Relaxed structures from a DFT study of these cases:
- an O vacancy with added 2 F near the interface of SiO2 on relaxed Si0.25Ge0.75(001)
- an O vacancy near the interface of SiO2 on relaxed Si0.25Ge0.75(001)

They can include metastable forms and reference structures, such as a clean host or a free molecule. Learned potentials proposed many of the starting structures, and made any amorphous part.

A periodic cell (F2Ge70H4O71Si66), relaxed in r2SCAN:
213
Lattice="11.2212 0 0 0 11.2212 0 0.0683 0.5976 30.4881" pbc="T T T"
O 10.58 5.563 0.105
O 11.143 0.321 0.352
O 5.38 9.303 0.45
O 3.579 11.125 0.443
Ge 6.678 1.181 0.5
Ge 1.675 7.425 0.477
Si 4.8 4.82 0.711
Si 6.687 6.382 0.718
Si 0.976 1.486 0.822
Si 10.087 10.376 0.82
Si 9.643 4.494 0.894
Si 5.888 8.374 1.707
Si 2.767 0.376 1.822
Ge 5.674 2.94 1.929
Ge 2.91 5.817 1.864
Ge 8.348 0.192 2.025
Ge 0.103 8.646 1.953
Ge 11.056 3.038 2.113
Ge 8.314 5.753 2.32
Ge 4.177 1.607 3.327
Ge 1.461 4.412 3.328
Ge 4.302 7.267 3.277
Ge 7.049 9.825 3.314
Ge 1.583 10.026 3.312
Ge 9.865 7.276 3.414
Ge 9.711 1.598 3.516
Ge 7.016 4.197 3.587
Ge 0.039 0.139 4.741
Si 2.917 8.624 4.74
Ge 5.59 11.31 4.684
Si 2.831 3.011 4.751
Ge 0.032 5.79 4.772
Ge 5.57 5.75 4.785
Si 8.479 8.618 4.815
Si 8.438 2.943 4.987
Ge 1.437 1.601 6.126
Ge 1.473 7.228 6.119
Ge 7.064 7.175 6.134
Si 4.231 9.977 6.15
Ge 6.996 1.492 6.187
Si 4.176 4.369 6.168
Si 9.862 4.386 6.197
Si 9.855 9.985 6.164
Ge 2.845 0.163 7.537
Ge 5.586 2.965 7.548
Ge 5.633 8.597 7.532
Ge 0.03 2.988 7.563
Ge 2.82 5.777 7.558
Ge 8.459 5.773 7.569
Ge 0.027 8.601 7.553
Ge 8.462 11.349 7.575
Ge 4.199 1.583 9.006
Ge 9.839 1.582 8.985
Ge 7.046 4.346 8.972
Ge 1.439 4.363 8.998
Ge 4.221 7.203 8.968
Ge 9.831 7.202 8.999
Ge 1.449 9.982 8.991
Ge 7.05 9.956 8.991
Si 2.84 2.999 10.398
Si 8.466 2.984 10.365
Ge 11.218 5.746 10.393
Ge 5.603 5.758 10.37
Si 2.852 8.594 10.379
Si 8.429 8.592 10.386
Ge 5.632 11.379 10.393
Ge 11.243 11.384 10.407
Ge 1.455 7.161 11.748
Si 4.227 9.969 11.749
Si 9.803 9.967 11.728
Ge 1.456 1.618 11.8
Ge 7.075 1.615 11.762
Si 9.821 4.336 11.763
Si 4.207 4.373 11.765
Ge 7.02 7.188 11.762
Ge 8.422 5.729 13.123
Ge 11.18 8.546 13.071
Ge 8.479 11.392 13.147
Ge 11.235 3.024 13.216
Ge 5.65 3.053 13.15
Ge 2.823 5.722 13.206
Ge 5.57 8.576 13.181
Ge 2.9 11.392 13.154
Ge 1.386 9.951 14.412
Ge 9.824 7.099 14.531
Ge 7.057 9.974 14.528
Ge 4.323 1.627 14.583
Ge 9.825 1.611 14.619
Ge 4.137 7.186 14.649
Ge 1.43 4.366 14.736
Ge 7.013 4.453 14.656
Si 8.499 8.598 15.843
Si 2.641 8.585 15.931
Ge 0.072 11.361 15.924
Si 8.414 3.016 15.989
Ge 5.741 11.384 15.999
Si 2.867 2.894 16.057
Ge 11.201 5.83 16.148
Ge 5.598 5.895 16.12
Ge 3.75 10.37 17.02
Si 2.017 0.864 17.11
Si 10.289 9.534 17.068
Si 7.111 7.411 17.315
Si 0.778 7.852 17.26
Si 7.222 1.546 17.36
Si 4.328 4.273 17.379
Ge 9.959 4.129 17.472
H 11.059 3.053 17.647
F 8.045 6.352 18.084
O 8.444 0.897 18.276
O 6.551 8.421 18.481
H 3.962 10.005 18.486
Si 5.522 2.599 18.562
O 3.497 5.103 18.566
O 9.873 9.914 18.618
O 1.811 0.797 18.769
O 4.327 1.509 18.877
O 0.864 7.791 18.923
Si 9.01 11.06 19.363
O 1.069 5.308 19.532
Si 2.916 1.565 19.675
Si 9.446 4.801 19.732
O 2.337 3.054 19.757
Si 2.5 4.632 19.754
O 5.963 3.093 20.044
O 10.017 6.318 19.971
Si 0.374 6.691 20.003
Si 6.681 9.099 19.951
O 7.696 10.354 20.004
O 7.945 4.768 20.307
O 9.97 0.59 20.447
O 5.219 9.616 20.458
F 10.246 3.791 20.672
Si 6.6 4.225 20.987
O 7.19 7.987 21.024
O 5.562 5.453 21.089
O 3.176 1.013 21.155
O 2.996 5.056 21.223
O 3.906 7.494 21.29
O 0.771 7.144 21.498
Si 4.413 8.968 21.718
Si 4.197 5.973 21.755
Si 10.561 11.459 21.925
O 10.043 9.946 22.148
O 3.146 9.847 22.175
O 0.951 11.443 22.169
O 6.862 3.521 22.406
Si 2.562 11.355 22.354
Si 6.944 7.981 22.627
O 5.528 8.755 22.903
O 9.907 1.232 23.011
Si 0.533 6.907 23.077
O 6.918 6.471 23.183
O 11.06 5.484 23.392
O 4.22 5.85 23.364
O 8.13 8.704 23.409
Si 9.662 9.147 23.487
O 10.735 7.984 23.687
O 3.101 0.664 23.788
Si 6.583 3.057 23.923
O 1.934 7.037 23.86
O 5.195 2.251 24.067
O 7.724 1.996 24.345
Si 9.336 1.955 24.335
O 9.848 3.463 24.333
Si 3.208 6.328 24.536
Si 10.159 4.992 24.643
Si 7.201 5.923 24.685
O 6.602 4.418 24.825
O 9.717 10.081 24.766
Si 4.079 1.393 24.861
O 8.805 5.854 24.851
O 2.782 5.029 25.379
O 3.944 7.402 25.486
O 9.831 1.231 25.699
O 3.184 2.446 25.691
O 6.546 6.989 25.731
O 4.753 11.584 25.935
O 10.997 5.115 26.012
Si 10.253 10.922 25.993
O 0.645 10.799 26.119
Si 3.222 3.881 26.414
Si 5.216 7.602 26.466
O 5.255 9.172 26.883
O 4.669 4.2 27.057
Si 4.525 10.593 27.214
O 9.601 10.303 27.342
O 2.921 10.424 27.386
Si 1.444 11.029 27.515
O 2.209 3.846 27.646
Si 10.747 5.07 27.599
O 1.356 1.379 27.84
O 5.032 6.719 27.813
O 9.242 5.577 27.942
O 10.96 3.555 28.175
Si 5.251 5.16 28.215
O 6.813 4.752 28.333
O 0.591 6.098 28.273
Si 1.198 2.87 28.413
O 5.052 11.192 28.647
Si 10.306 9.755 28.689
O 0.647 10.224 28.675
O 10.341 8.156 28.868
Si 8.083 5.429 29.058
Si 0.183 7.083 29.498
O 4.526 4.951 29.646
H 7.431 2.328 29.743
O 7.546 6.831 29.726
O 9.496 10.398 29.926
O 1.584 2.851 29.974
O 8.678 4.476 30.247
Si 5.105 11.35 30.285
H 2.75 9.044 30.439

A periodic cell (F2Ge70H4O71Si66), relaxed in r2SCAN:
213
Lattice="11.2212 0 0 0 11.2212 0 0.0683 0.5976 30.4881" pbc="T T T"
O 10.566 5.544 0.091
O 11.122 0.33 0.348
O 3.565 11.137 0.44
Ge 6.669 1.181 0.507
Ge 1.655 7.422 0.455
O 5.351 9.302 0.485
Si 4.782 4.801 0.709
Si 6.663 6.372 0.702
Si 0.959 1.489 0.83
Si 10.07 10.382 0.824
Si 9.623 4.488 0.888
Si 5.882 8.363 1.72
Si 2.756 0.382 1.822
Ge 2.897 5.822 1.85
Ge 5.672 2.943 1.938
Ge 0.099 8.653 1.942
Ge 8.34 0.202 2.033
Ge 11.041 3.046 2.114
Ge 8.302 5.764 2.304
Ge 4.169 1.615 3.326
Ge 1.453 4.424 3.319
Ge 4.293 7.266 3.274
Ge 7.045 9.831 3.313
Ge 1.579 10.03 3.306
Ge 9.857 7.287 3.4
Ge 9.704 1.609 3.521
Ge 7.015 4.21 3.585
Ge 5.589 0.102 4.678
Ge 0.042 0.153 4.736
Si 2.83 3.03 4.742
Si 2.918 8.637 4.734
Ge 0.03 5.808 4.759
Ge 5.572 5.764 4.783
Si 8.483 8.637 4.806
Si 8.44 2.964 4.987
Ge 1.44 1.623 6.116
Ge 1.471 7.245 6.11
Ge 7.068 7.202 6.122
Si 4.233 9.996 6.143
Ge 6.995 1.512 6.179
Si 4.176 4.387 6.161
Si 9.865 4.412 6.19
Si 9.858 10.004 6.156
Ge 2.855 0.193 7.526
Ge 5.593 2.992 7.539
Ge 2.825 5.802 7.548
Ge 0.033 8.628 7.542
Ge 5.643 8.625 7.522
Ge 8.47 0.155 7.564
Ge 0.041 3.019 7.551
Ge 8.471 5.812 7.556
Ge 7.052 4.392 8.947
Ge 4.208 1.615 8.999
Ge 9.848 1.618 8.968
Ge 1.449 4.392 8.993
Ge 4.227 7.235 8.952
Ge 9.846 7.234 8.996
Ge 1.457 10.014 8.971
Ge 7.061 9.986 8.982
Si 8.487 3.049 10.328
Si 2.854 3.035 10.394
Ge 0.023 5.787 10.394
Ge 5.609 5.795 10.354
Si 2.864 8.633 10.357
Si 8.444 8.627 10.378
Ge 0.04 11.423 10.385
Ge 5.65 11.418 10.382
Ge 7.092 1.697 11.711
Ge 1.491 7.205 11.748
Ge 7.028 7.22 11.745
Si 4.234 10.007 11.726
Si 9.826 10.012 11.705
Ge 1.471 1.65 11.789
Si 4.215 4.42 11.762
Si 9.838 4.382 11.753
Ge 8.517 0.278 13.071
Ge 5.667 3.103 13.132
Ge 8.431 5.769 13.112
Ge 11.209 8.592 13.053
Ge 2.918 11.426 13.144
Ge 0.044 3.073 13.199
Ge 2.864 5.781 13.233
Ge 5.574 8.614 13.151
Ge 1.419 9.979 14.414
Ge 7.051 10.108 14.385
Ge 9.826 7.164 14.499
Ge 4.341 1.677 14.562
Ge 9.868 1.658 14.6
Ge 1.447 4.412 14.739
Ge 7.03 4.483 14.654
Ge 4.205 7.23 14.696
Si 8.523 8.809 15.667
Ge 0.132 11.428 15.913
Ge 5.758 11.419 15.95
Si 8.426 3.025 15.967
Si 2.653 8.606 15.956
Si 2.921 2.959 16.053
Ge 11.172 5.852 16.135
Ge 5.707 5.955 16.185
Si 10.31 9.609 17.012
Ge 3.786 10.407 17.004
Si 2.079 0.924 17.1
Si 7.295 7.588 17.205
Si 0.748 7.863 17.25
Si 7.213 1.565 17.329
Si 4.331 4.358 17.425
Ge 9.856 4.205 17.51
F 8.728 6.934 17.664
H 10.893 3.157 17.952
O 8.393 0.929 18.314
O 3.336 5.143 18.519
O 6.728 8.426 18.492
H 4.043 10.079 18.473
Si 5.564 2.668 18.566
O 9.855 9.959 18.558
O 1.865 0.828 18.756
O 0.78 7.722 18.909
O 4.368 1.612 18.97
F 7.327 5.69 18.986
Si 9.018 11.085 19.363
Si 8.821 5.245 19.459
Si 2.926 1.604 19.707
O 0.914 5.242 19.652
O 2.297 3.072 19.807
Si 2.409 4.658 19.763
O 6.281 3.066 19.962
O 9.838 6.418 19.956
Si 0.223 6.665 20.004
Si 6.772 9.078 19.976
O 7.76 10.348 20.072
O 5.288 9.572 20.44
O 10.012 0.575 20.45
O 8.302 4.492 20.815
Si 6.746 4.085 21.109
O 5.653 5.285 21.137
O 7.253 7.959 21.063
O 3.154 1.009 21.177
O 3.022 5.099 21.179
O 4.072 7.433 21.314
O 0.636 7.15 21.487
Si 4.492 8.94 21.715
Si 4.294 5.891 21.75
Si 10.565 11.416 21.939
O 3.195 9.805 22.127
O 10.023 9.912 22.167
O 0.956 11.364 22.189
Si 2.573 11.296 22.351
O 6.75 3.287 22.488
Si 6.983 7.955 22.665
O 5.597 8.791 22.92
O 9.908 1.204 23.017
Si 0.519 6.887 23.075
O 6.885 6.442 23.215
O 11.018 5.481 23.394
O 4.253 5.737 23.359
O 8.187 8.611 23.475
Si 9.697 9.125 23.529
O 3.1 0.583 23.798
O 1.965 6.938 23.777
O 10.816 8.008 23.762
Si 6.569 2.951 24.04
O 5.182 2.172 24.231
O 9.797 3.449 24.289
Si 9.348 1.921 24.353
O 7.735 1.912 24.459
Si 3.221 6.241 24.5
Si 10.128 4.966 24.641
Si 7.183 5.881 24.712
O 9.727 10.1 24.78
Si 4.023 1.302 24.924
O 6.617 4.363 24.859
O 8.787 5.84 24.872
O 2.792 4.954 25.363
O 3.932 7.34 25.445
O 9.922 1.24 25.71
O 3.096 2.354 25.723
O 6.521 6.932 25.768
O 10.971 5.047 26.011
Si 10.279 10.917 26.018
O 4.678 11.481 25.987
O 0.664 10.746 26.173
Si 3.186 3.804 26.416
Si 5.168 7.527 26.474
O 5.199 9.084 26.937
O 4.638 4.08 27.077
Si 4.49 10.512 27.28
O 9.587 10.316 27.357
O 2.894 10.358 27.511
O 2.16 3.828 27.639
Si 10.716 5.04 27.598
Si 1.427 10.993 27.587
O 4.944 6.618 27.795
O 1.333 1.348 27.889
O 9.207 5.547 27.931
O 10.928 3.535 28.203
Si 5.21 5.073 28.216
O 0.55 6.094 28.249
O 6.783 4.71 28.329
Si 1.169 2.852 28.432
Si 10.261 9.746 28.712
O 0.603 10.207 28.738
O 5.065 11.147 28.674
O 10.292 8.145 28.871
Si 8.049 5.404 29.049
Si 0.151 7.075 29.483
H 7.415 2.319 29.742
O 4.506 4.88 29.66
O 7.509 6.811 29.703
O 9.45 10.392 29.947
O 1.572 2.861 29.988
O 8.65 4.467 30.248
Si 5.097 11.343 30.307
H 2.73 9.036 30.409

A periodic cell (F2Ge70H4O71Si66), relaxed in r2SCAN:
213
Lattice="11.2212 0 0 0 11.2212 0 0.0683 0.5976 30.4881" pbc="T T T"
O 10.566 5.545 0.091
O 11.122 0.33 0.348
O 3.565 11.137 0.44
Ge 6.669 1.181 0.507
Ge 1.655 7.422 0.455
O 5.352 9.302 0.485
Si 4.782 4.801 0.709
Si 6.663 6.372 0.702
Si 0.959 1.489 0.83
Si 10.071 10.382 0.824
Si 9.623 4.488 0.888
Si 5.882 8.363 1.719
Si 2.756 0.382 1.822
Ge 5.672 2.943 1.938
Ge 2.897 5.822 1.85
Ge 0.099 8.653 1.942
Ge 8.34 0.202 2.033
Ge 11.041 3.046 2.114
Ge 8.302 5.764 2.304
Ge 4.169 1.615 3.326
Ge 1.453 4.424 3.319
Ge 4.293 7.266 3.274
Ge 7.045 9.831 3.313
Ge 1.58 10.03 3.306
Ge 9.857 7.287 3.4
Ge 9.704 1.609 3.521
Ge 7.015 4.21 3.585
Ge 5.589 0.102 4.678
Ge 0.042 0.153 4.736
Si 2.83 3.03 4.742
Si 2.918 8.637 4.735
Ge 0.03 5.808 4.759
Ge 5.572 5.764 4.783
Si 8.484 8.637 4.806
Si 8.44 2.964 4.987
Ge 1.44 1.623 6.116
Ge 1.472 7.245 6.11
Ge 7.068 7.202 6.122
Si 4.233 9.996 6.143
Ge 6.995 1.512 6.179
Si 4.176 4.387 6.161
Si 9.865 4.412 6.19
Si 9.858 10.004 6.156
Ge 2.855 0.193 7.526
Ge 5.593 2.992 7.539
Ge 2.825 5.802 7.548
Ge 0.034 8.628 7.542
Ge 5.643 8.625 7.522
Ge 8.47 0.155 7.564
Ge 0.041 3.019 7.552
Ge 8.471 5.812 7.556
Ge 7.052 4.392 8.947
Ge 4.209 1.615 8.999
Ge 9.848 1.617 8.968
Ge 1.449 4.392 8.993
Ge 4.228 7.235 8.952
Ge 9.846 7.234 8.996
Ge 1.457 10.014 8.971
Ge 7.061 9.986 8.982
Si 8.487 3.049 10.328
Si 2.854 3.035 10.394
Ge 0.023 5.787 10.394
Ge 5.609 5.795 10.354
Si 2.864 8.633 10.357
Si 8.444 8.627 10.378
Ge 0.04 11.423 10.385
Ge 5.65 11.418 10.382
Ge 7.092 1.697 11.711
Ge 1.491 7.205 11.748
Ge 7.028 7.22 11.745
Si 4.234 10.007 11.726
Si 9.826 10.012 11.705
Ge 1.471 1.65 11.789
Si 4.215 4.42 11.762
Si 9.838 4.382 11.753
Ge 8.517 0.278 13.071
Ge 5.667 3.103 13.132
Ge 8.431 5.769 13.112
Ge 11.209 8.592 13.053
Ge 2.918 11.426 13.144
Ge 0.044 3.073 13.199
Ge 2.864 5.781 13.233
Ge 5.574 8.614 13.151
Ge 1.419 9.979 14.414
Ge 7.051 10.108 14.385
Ge 9.826 7.165 14.499
Ge 4.341 1.677 14.562
Ge 9.868 1.658 14.6
Ge 1.447 4.412 14.739
Ge 7.03 4.483 14.654
Ge 4.205 7.23 14.696
Si 8.523 8.809 15.667
Ge 0.132 11.428 15.912
Ge 5.758 11.419 15.95
Si 8.426 3.025 15.967
Si 2.653 8.606 15.956
Si 2.921 2.959 16.053
Ge 11.172 5.852 16.134
Ge 5.707 5.955 16.185
Si 10.31 9.61 17.012
Ge 3.786 10.407 17.004
Si 2.079 0.924 17.1
Si 7.295 7.588 17.205
Si 0.748 7.863 17.25
Si 7.213 1.565 17.329
Si 4.331 4.358 17.425
Ge 9.856 4.205 17.51
F 8.728 6.934 17.663
H 10.893 3.157 17.952
O 8.394 0.929 18.314
O 3.336 5.143 18.519
O 6.728 8.427 18.492
H 4.043 10.079 18.473
Si 5.564 2.668 18.566
O 9.855 9.96 18.558
O 1.865 0.829 18.756
O 0.78 7.721 18.909
O 4.368 1.611 18.97
F 7.327 5.689 18.985
Si 9.019 11.085 19.363
Si 8.821 5.244 19.458
Si 2.926 1.604 19.707
O 0.914 5.242 19.652
O 2.297 3.071 19.807
Si 2.409 4.658 19.763
O 6.281 3.065 19.963
O 9.838 6.418 19.955
Si 0.223 6.665 20.004
Si 6.772 9.078 19.976
O 7.76 10.348 20.072
O 5.288 9.572 20.44
O 10.012 0.575 20.451
O 8.302 4.491 20.814
Si 6.746 4.084 21.109
O 5.653 5.284 21.137
O 7.252 7.959 21.063
O 3.154 1.009 21.176
O 3.022 5.099 21.179
O 4.072 7.433 21.313
O 0.636 7.15 21.487
Si 4.491 8.94 21.715
Si 4.294 5.891 21.75
Si 10.565 11.416 21.939
O 3.195 9.805 22.127
O 10.023 9.912 22.167
O 0.956 11.364 22.189
Si 2.573 11.296 22.351
O 6.751 3.288 22.488
Si 6.982 7.955 22.665
O 5.597 8.79 22.92
O 9.908 1.204 23.017
Si 0.519 6.887 23.075
O 6.885 6.442 23.215
O 11.017 5.48 23.395
O 4.253 5.738 23.359
O 8.187 8.612 23.475
Si 9.697 9.125 23.529
O 3.1 0.583 23.798
O 1.965 6.938 23.777
O 10.816 8.008 23.762
Si 6.569 2.951 24.04
O 5.182 2.172 24.23
O 9.797 3.449 24.29
Si 9.348 1.921 24.354
O 7.735 1.912 24.459
Si 3.221 6.241 24.5
Si 10.128 4.967 24.642
Si 7.183 5.881 24.712
O 9.726 10.099 24.781
Si 4.024 1.301 24.924
O 6.617 4.363 24.859
O 8.787 5.84 24.873
O 2.792 4.953 25.362
O 3.932 7.34 25.445
O 9.922 1.24 25.71
O 3.096 2.353 25.724
O 6.521 6.932 25.768
O 10.972 5.047 26.011
Si 10.279 10.916 26.018
O 4.679 11.481 25.987
O 0.664 10.746 26.173
Si 3.186 3.804 26.416
Si 5.168 7.527 26.474
O 5.199 9.084 26.937
O 4.638 4.08 27.077
Si 4.49 10.512 27.28
O 9.587 10.316 27.357
O 2.894 10.358 27.51
O 2.159 3.827 27.638
Si 10.716 5.04 27.598
Si 1.427 10.993 27.587
O 4.944 6.618 27.795
O 1.333 1.348 27.889
O 9.207 5.547 27.931
O 10.927 3.535 28.202
Si 5.21 5.073 28.216
O 0.55 6.094 28.25
O 6.783 4.71 28.329
Si 1.168 2.852 28.432
Si 10.261 9.746 28.713
O 0.603 10.207 28.738
O 5.065 11.147 28.674
O 10.292 8.145 28.871
Si 8.049 5.404 29.049
Si 0.151 7.075 29.483
H 7.415 2.319 29.742
O 4.506 4.88 29.66
O 7.509 6.811 29.703
O 9.451 10.392 29.947
O 1.573 2.86 29.988
O 8.65 4.467 30.249
Si 5.097 11.344 30.307
H 2.731 9.036 30.409

A periodic cell (F2Ge70H4O71Si66), relaxed in r2SCAN:
213
Lattice="11.2212 0 0 0 11.2212 0 0.0683 0.5976 30.4881" pbc="T T T"
O 10.587 5.573 0.116
O 11.148 0.334 0.361
Ge 6.683 1.194 0.509
Ge 1.68 7.438 0.486
O 5.384 9.316 0.458
O 3.583 11.139 0.452
Si 4.804 4.832 0.721
Si 6.691 6.394 0.727
Si 0.98 1.5 0.832
Si 10.091 10.389 0.829
Si 9.647 4.506 0.903
Si 5.891 8.387 1.716
Si 2.772 0.389 1.831
Ge 5.678 2.952 1.938
Ge 2.914 5.83 1.873
Ge 8.352 0.204 2.034
Ge 0.107 8.659 1.962
Ge 11.058 3.05 2.123
Ge 8.318 5.766 2.328
Ge 4.181 1.62 3.336
Ge 1.465 4.425 3.337
Ge 4.306 7.28 3.285
Ge 7.053 9.838 3.323
Ge 1.587 10.039 3.32
Ge 9.868 7.289 3.423
Ge 9.714 1.61 3.526
Ge 7.02 4.209 3.595
Ge 5.594 0.101 4.693
Si 2.921 8.637 4.748
Ge 0.043 0.151 4.75
Si 2.835 3.024 4.76
Ge 0.036 5.803 4.78
Ge 5.574 5.763 4.793
Si 8.483 8.631 4.824
Si 8.442 2.956 4.996
Ge 1.441 1.613 6.134
Ge 1.477 7.24 6.128
Ge 7.067 7.188 6.142
Ge 6.999 1.505 6.196
Si 4.18 4.382 6.176
Si 9.865 4.399 6.206
Si 4.234 9.99 6.159
Si 9.859 9.997 6.173
Ge 2.848 0.175 7.545
Ge 5.637 8.61 7.54
Ge 0.034 3.001 7.571
Ge 5.59 2.978 7.557
Ge 2.824 5.789 7.566
Ge 8.463 5.786 7.577
Ge 0.03 8.614 7.562
Ge 8.466 11.361 7.584
Ge 4.202 1.596 9.015
Ge 9.842 1.595 8.993
Ge 1.443 4.376 9.006
Ge 7.05 4.359 8.981
Ge 4.224 7.216 8.977
Ge 9.834 7.215 9.007
Ge 1.453 9.995 8.999
Ge 7.053 9.968 9
Si 2.843 3.011 10.407
Si 8.47 2.997 10.373
Ge 5.606 5.771 10.378
Ge 11.222 5.758 10.401
Si 2.856 8.607 10.388
Si 8.433 8.604 10.395
Ge 0.025 11.396 10.416
Ge 5.635 11.391 10.402
Si 9.807 9.98 11.736
Ge 1.459 1.63 11.809
Ge 7.078 1.628 11.77
Si 9.825 4.348 11.771
Si 4.21 4.386 11.773
Ge 1.458 7.174 11.756
Ge 7.023 7.2 11.77
Si 4.23 9.982 11.758
Ge 8.426 5.741 13.131
Ge 11.184 8.559 13.079
Ge 11.238 3.036 13.225
Ge 5.653 3.065 13.158
Ge 2.826 5.734 13.214
Ge 5.573 8.589 13.19
Ge 2.903 11.404 13.163
Ge 8.483 11.405 13.155
Ge 1.389 9.963 14.421
Ge 9.828 7.111 14.539
Ge 7.061 9.986 14.536
Ge 4.327 1.639 14.591
Ge 9.828 1.624 14.627
Ge 1.433 4.379 14.744
Ge 7.016 4.465 14.663
Ge 4.141 7.198 14.658
Si 2.645 8.597 15.939
Si 8.503 8.61 15.851
Ge 0.075 11.373 15.932
Si 8.418 3.029 15.997
Ge 5.745 11.397 16.006
Si 2.87 2.907 16.064
Ge 5.602 5.908 16.128
Ge 11.205 5.843 16.157
Ge 3.755 10.382 17.027
Si 2.021 0.877 17.118
Si 10.293 9.547 17.076
Si 7.115 7.423 17.323
Si 0.782 7.866 17.268
Si 7.225 1.559 17.367
Si 4.332 4.286 17.386
Ge 9.962 4.142 17.481
H 11.062 3.066 17.656
F 8.049 6.364 18.094
O 8.447 0.91 18.284
O 6.555 8.434 18.489
H 3.967 10.017 18.493
Si 5.526 2.613 18.569
O 3.502 5.118 18.572
O 9.875 9.927 18.627
O 1.816 0.808 18.777
O 4.333 1.522 18.887
O 0.869 7.806 18.932
Si 9.013 11.072 19.372
O 1.074 5.321 19.538
Si 2.92 1.578 19.683
Si 9.451 4.815 19.741
O 2.34 3.067 19.76
Si 2.504 4.645 19.759
O 5.969 3.111 20.049
O 10.022 6.332 19.979
Si 0.379 6.705 20.01
Si 6.685 9.112 19.959
O 7.698 10.367 20.012
O 7.951 4.783 20.321
O 9.973 0.602 20.456
O 5.222 9.627 20.465
F 10.253 3.804 20.679
Si 6.604 4.241 20.995
O 7.194 8.001 21.033
O 5.566 5.47 21.095
O 3.178 1.029 21.164
O 3.001 5.067 21.229
O 3.907 7.506 21.3
O 0.776 7.155 21.506
Si 4.415 8.981 21.726
Si 4.2 5.986 21.762
Si 10.563 11.471 21.933
O 3.15 9.861 22.182
O 10.045 9.957 22.156
O 0.953 11.454 22.177
O 6.858 3.534 22.414
Si 2.564 11.369 22.362
Si 6.946 7.994 22.635
O 5.53 8.768 22.911
O 9.91 1.243 23.021
Si 0.536 6.917 23.085
O 6.92 6.484 23.192
O 11.063 5.494 23.4
O 4.222 5.861 23.371
O 8.132 8.717 23.419
Si 9.665 9.158 23.495
O 10.737 7.994 23.693
O 3.103 0.677 23.796
Si 6.583 3.07 23.932
O 1.936 7.047 23.869
O 5.197 2.263 24.079
Si 9.339 1.967 24.344
O 9.854 3.473 24.345
O 7.726 2.01 24.352
Si 3.212 6.339 24.545
Si 10.163 5.004 24.651
Si 7.204 5.936 24.693
O 6.604 4.431 24.834
O 9.724 10.091 24.775
Si 4.081 1.404 24.871
O 8.808 5.864 24.858
O 2.789 5.04 25.389
O 3.949 7.414 25.492
O 9.83 1.241 25.709
O 3.184 2.456 25.701
O 6.551 7.002 25.741
O 4.755 11.594 25.944
O 11.001 5.13 26.021
Si 10.256 10.933 26.003
O 0.648 10.814 26.13
Si 3.226 3.891 26.424
Si 5.219 7.613 26.474
O 5.257 9.183 26.894
O 4.673 4.207 27.068
Si 4.528 10.605 27.224
O 9.604 10.313 27.351
O 2.924 10.436 27.397
Si 1.447 11.041 27.526
Si 10.75 5.083 27.607
O 2.212 3.859 27.656
O 5.033 6.728 27.82
O 1.359 1.391 27.854
O 9.245 5.59 27.951
O 10.963 3.567 28.182
Si 5.255 5.17 28.223
O 6.817 4.763 28.342
O 0.594 6.111 28.282
Si 1.201 2.883 28.423
Si 10.309 9.766 28.7
O 0.65 10.235 28.685
O 5.056 11.204 28.656
O 10.343 8.168 28.88
Si 8.086 5.441 29.067
Si 0.187 7.096 29.509
O 4.531 4.962 29.656
O 7.549 6.843 29.734
H 7.436 2.341 29.753
O 9.499 10.411 29.935
O 1.586 2.867 29.985
O 8.682 4.488 30.256
Si 5.11 11.363 30.294
H 2.754 9.058 30.448
